DFT results

r²SCAN predicts that La2PdAu3Sn2 (P3m1) has a rigidity modulus of 23.9 GPa, a Young's modulus of 65.7 GPa, a Poisson ratio of 0.38, a mass density of 10.7 g/cc, an inverse volume compressibility of 86.4 GPa and a universal elastic anisotropy index of 0.42.